At the MACE-MPA-0 (machine-learned potential) level, Mo4CuGeC2 in P-6m2, No. 187 (remark: without LO-TO splitting) shows a highest zone-center phonon frequency of 396 cm-1.

According to DFT-PBEsol, wolframite-type magnesium tungstate (+0.75% [100] uniaxial strain) (remark: without LO-TO splitting) has a highest zone-center phonon frequency of 899 cm-1. In experiments on unstrained MgWO4 (wolframite, P2/c), the highest zone-centre phonon is 916.8 cm⁻¹ (highest Raman-active mode (Ag); infrared modes not listed, Raman spectroscopy).

At the DFT-PBEsol level, δ-titanium hydride in Fm-3m, No. 225 (-1% [110] uniaxial strain) (remark: doubtful: the cells may differ in a second way, such as a distortion that only some of them made, so their differences needn't come from the stated change; without LO-TO splitting) shows a highest zone-center phonon frequency of 1338 cm-1.

According to MACE-MPA-0 (machine-learned potential), ordered Hf0.5Zr0.5Ag2 in Immm, No. 71 (remark: without LO-TO splitting) has a highest zone-center phonon frequency of 173 cm-1.

According to hybrid DFT (HSE06), Mg4La2PtCd in Amm2 (remark: without LO-TO splitting) has a highest zone-center phonon frequency of 265 cm-1.

According to DFT-PBEsol, MoFe2Ni5 intermetallic in I4/mmm, No. 139 (remark: doubtful; without LO-TO splitting) has a highest zone-center phonon frequency of 294 cm-1.

At the MACE-MPA-0 (machine-learned potential) level, platinum palladium nickel silicide (Pt2PdNiSi4) in Pm, No. 6 (remark: without LO-TO splitting) shows a highest zone-center phonon frequency of 392 cm-1.

According to hybrid DFT (HSE06), Nb2AuAl3 in R-3m (remark: without LO-TO splitting) has a highest zone-center phonon frequency of 534 cm-1.

According to PET-OMat-S (machine-learned potential), B4NP2Sb in P3m1, No. 156 (remark: without LO-TO splitting) has a highest zone-center phonon frequency of 883 cm-1.

At the HISS level, TiVSi in P4/nmm (remark: without LO-TO splitting) shows a highest zone-center phonon frequency of 426 cm-1.

At the PET-MAD-S 1.6 (machine-learned potential) level, ordered Ba0.5Sr0.5HgSb in P-3m1, No. 164 (remark: without LO-TO splitting) shows a highest zone-center phonon frequency of 108 cm-1.

According to SevenNet-l3i5 (machine-learned potential), NbP6O12 in R-3, No. 148 (remark: without LO-TO splitting) has a highest zone-center phonon frequency of 887 cm-1.

According to DFT-PBEsol, manganese germanide (Mn8Ge) in I4/mmm, No. 139 (remark: without LO-TO splitting) has a highest zone-center phonon frequency of 328 cm-1.

According to hybrid DFT (HSE06), TiZnIn2 in P4/mmm (remark: without LO-TO splitting) has a highest zone-center phonon frequency of 239 cm-1.

According to SevenNet-l3i5 (machine-learned potential), niobium nickel silicide (NbNi2Si2) in I4/mmm, No. 139 (remark: without LO-TO splitting) has a highest zone-center phonon frequency of 590 cm-1.

At the hybrid DFT (HSE06) level, barium platinum silicide (BaPtSi3) in I4mm, No. 107 ((001)-plane biaxial strain: -4.5%) (remark: doubtful: differences from other cells or methods may come from unequal k-meshes, smearings or other settings; without LO-TO splitting) shows a highest zone-center phonon frequency of 380 cm-1.